First-principles data

[r2SCAN+SOC] CaZnSn in F4̄3m, no. 216, substitutional Cd on the Sn site (Cd_{Sn}), 1 in 8: substitution energy E_sub = 1.2 eV
[mBEEF] BiSF in P3m1, no. 156, nanosheet, 3 layers (remark: doubtful): E_vac − E_VBM = 7.5 eV